[GGA-PBEsol] rhombohedral Al₄C₃, -1.2% axial strain in the [112̄0] direction: lowest Γ-point phonon frequency excluding acoustic modes (imaginary reported as negative) = 166.2 cm^-1, orientation-averaged phonon thermal conductivity at 300 K = 26.28 W/mK, lattice thermal conductivity κ_⊥ (normal to c) at 300 K = 27.49 W/mK, lattice thermal conductivity in the c direction at 300 K = 23.87 W/mK, Tr(κ_L)/3 at 300 K with zero isotopic mass variance = 26.33 W/mK
[GGA-PBEsol] LiCa2SbO [P4/mmm]: lowest Γ-point phonon frequency excluding acoustic modes (imaginary reported as negative) = 115.0 cm^-1
[MACE-MPA-0 (machine-learned potential)] PbSi₇C₂Ge₆ [Imm2], +1.6% axial strain in the [001] direction: lowest Γ-point phonon frequency excluding acoustic modes (imaginary reported as negative) = 34.32 cm^-1
[MACE-MPA-0 (machine-learned potential)] Ru3Zn [P4/mmm], on the lattice of Co3Zn: lowest Γ-point phonon frequency excluding acoustic modes (imaginary reported as negative) = 195.6 cm^-1
[r²SCAN] CsBi₂F₇ [Cmmm], external pressure of 5 GPa: lowest Γ-point phonon frequency excluding acoustic modes (imaginary reported as negative) = -115.3 cm^-1, average electronic part of the relative permittivity = 2.816, mean long-wavelength refractive index = 1.678
[HSE] CsK2I3 [P-3m1]: lowest Γ-point phonon frequency excluding acoustic modes (imaginary reported as negative) = 35.13 cm^-1
[PET-MAD-S 1.6 (machine-learned potential)] ordered Ba₀.₅Sr₀.₅LaPt₄ [Immm]: lowest Γ-point phonon frequency excluding acoustic modes (imaginary reported as negative) = 36.18 cm^-1
[HSE06+D3(BJ)] 2H-TaS₂, -1.5% axial strain in the [112̄0] direction: lowest Γ-point phonon frequency excluding acoustic modes (imaginary reported as negative) = 34.74 cm^-1
[r²SCAN+D3(BJ)] Ti₃Sn₂S₅Se₅ [P3m1], external pressure of 4 GPa: lowest Γ-point phonon frequency excluding acoustic modes (imaginary reported as negative) = 22.42 cm^-1
[GGA-PBEsol] Na₂MgTiSe₄ [I4̄], external pressure of 1 GPa (remark: doubtful: it relaxed to a cell whose proportions differ from the given one's by over 8%): lowest Γ-point phonon frequency excluding acoustic modes (imaginary reported as negative) = 43.35 cm^-1
[GGA-PBEsol] PbCl₂ [P2₁/m], biaxially strained by +1.5% in the (100) plane, cell otherwise fixed: lowest Γ-point phonon frequency excluding acoustic modes (imaginary reported as negative) = 38.81 cm^-1
[HSE] KSeO4 [P-1]: lowest Γ-point phonon frequency excluding acoustic modes (imaginary reported as negative) = 57.45 cm^-1
[r²SCAN] RbNa₄AuP₂ [R3̄m]: lowest Γ-point phonon frequency excluding acoustic modes (imaginary reported as negative) = 46.68 cm^-1
[rVV10] AgAuCl₄ [C2/c], -2% (001) biaxial strain: lowest Γ-point phonon frequency excluding acoustic modes (imaginary reported as negative) = 28.75 cm^-1
[PET-OMAD-S (machine-learned potential)] Zr₃Pb [P6₃/mmc]: lowest Γ-point phonon frequency excluding acoustic modes (imaginary reported as negative) = 53.24 cm^-1
[rev-vdW-DF2] 1T-HfS₂, external pressure of 4 GPa: lowest Γ-point phonon frequency excluding acoustic modes (imaginary reported as negative) = 160.6 cm^-1, orientation-averaged phonon thermal conductivity at 300 K = 15.41 W/mK, lattice thermal conductivity κ_⊥ (normal to c) at 300 K = 19.66 W/mK, lattice thermal conductivity in the c direction at 300 K = 6.898 W/mK, Tr(κ_L)/3 at 300 K with zero isotopic mass variance = 15.59 W/mK
[GGA-PBEsol] Mg₃Zn₄S₅Se₂ [R3m], [0001]–[112̄0] shear strain: +1.2%: lowest Γ-point phonon frequency excluding acoustic modes (imaginary reported as negative) = 27.15 cm^-1
[GGA-PBEsol] PtSO₄ [I4̄]: lowest Γ-point phonon frequency excluding acoustic modes (imaginary reported as negative) = 173.9 cm^-1, average electronic part of the relative permittivity = 4.825, mean long-wavelength refractive index = 2.196
[rev-vdW-DF2] Sn₃SSe₂Te₃ [P3m1]: lowest Γ-point phonon frequency excluding acoustic modes (imaginary reported as negative) = 13.86 cm^-1
[GGA-PBEsol] NbVO5 [P4/nmm], at 6 GPa: lowest Γ-point phonon frequency excluding acoustic modes (imaginary reported as negative) = -96.57 cm^-1
[MACE-MPA-0 (machine-learned potential)] Be₂CdZn₂S₅ [R3m]: lowest Γ-point phonon frequency excluding acoustic modes (imaginary reported as negative) = 43.10 cm^-1
[MACE-MPA-0 (machine-learned potential)] Mg2CaBN3 [P63/mmc], -1.5% biaxial strain in the (0001) plane: lowest Γ-point phonon frequency excluding acoustic modes (imaginary reported as negative) = 61.90 cm^-1
[GGA-PBEsol] Ba₂ZrSnO₆ [I4/m] (remark: doubtful): lowest Γ-point phonon frequency excluding acoustic modes (imaginary reported as negative) = 30.61 cm^-1, basal-plane linear expansion coefficient α_⊥ at 300 K = 8.857 ppm/K, linear expansion coefficient α_∥c at 300 K = 5.944 ppm/K
[r²SCAN+D3(BJ)] Sr₂LaNbO₆ [R3̄]: lowest Γ-point phonon frequency excluding acoustic modes (imaginary reported as negative) = 61.65 cm^-1, average electronic part of the relative permittivity = 4.288, mean long-wavelength refractive index = 2.071, optical birefringence (extraordinary minus ordinary) = -0.021
[GGA-PBEsol] PNO [P-4]: lowest Γ-point phonon frequency excluding acoustic modes (imaginary reported as negative) = 79.80 cm^-1, orientation-averaged phonon thermal conductivity at 300 K = 32.15 W/mK, lattice thermal conductivity κ_⊥ (normal to c) at 300 K = 35.75 W/mK, lattice thermal conductivity in the c direction at 300 K = 24.96 W/mK, Tr(κ_L)/3 at 300 K with zero isotopic mass variance = 32.18 W/mK
[GGA-PBEsol] YIrInGa₄ [P4/mmm]: lowest Γ-point phonon frequency excluding acoustic modes (imaginary reported as negative) = 86.00 cm^-1, phonon-limited in-plane resistivity ρ_ab at 300 K = 15.28 μΩ·cm, phonon-limited resistivity along the c axis at 300 K = 21.89 μΩ·cm, electron-phonon coupling parameter = 0.340, electron mean free path λ (300 K) = 10.55 nm
[HSE] Fr₂MoCuI₆ [Fm3̄m], external pressure of 1.5 GPa (remark: not the ground state): lowest Γ-point phonon frequency excluding acoustic modes (imaginary reported as negative) = 16.21 cm^-1
[r²SCAN] Pb4SnSTe4 [R-3m], -1% biaxial strain in the (10-10) plane: lowest Γ-point phonon frequency excluding acoustic modes (imaginary reported as negative) = -25.09 cm^-1
[PET-OMat-S (machine-learned potential)] PdPt₅Ag₂ [Immm], -0.8% axial strain in the [001] direction: lowest Γ-point phonon frequency excluding acoustic modes (imaginary reported as negative) = 72.99 cm^-1
[MACE-MPA-0 (machine-learned potential)] LaPt₂Sn₂ [I4/mmm]: lowest Γ-point phonon frequency excluding acoustic modes (imaginary reported as negative) = 54.34 cm^-1
[GGA-PBEsol] Rb₂SeBr₄ [I4/mmm]: lowest Γ-point phonon frequency excluding acoustic modes (imaginary reported as negative) = 25.92 cm^-1, average electronic part of the relative permittivity = 3.454, mean long-wavelength refractive index = 1.859, optical birefringence (extraordinary minus ordinary) = -0.398
[GGA-PBEsol] Tl₂HgSiSe₄ [I4̄2m]: lowest Γ-point phonon frequency excluding acoustic modes (imaginary reported as negative) = 23.70 cm^-1